First-principles data

Q: What does r2SCAN on r2SCAN+rVV10 geometries give for a surface Hf atom (bonded to 6 O, and to F of the adsorbate; 1.1 Å below the adsorbate-free surface's top heavy atom) beside intact adsorbed XeF2 on hydroxylated monoclinic HfO2 (001) facet with 7.6 μ-OH groups per nm² (coverage 0.95 per nm²) (remark: at best metastable, as a reacted form is lower)?
A: The ground-state QTAIM charge of Hf is 2.64 e and the Bader charge of Hf with the core hole (hole charge included) is 2.81 e.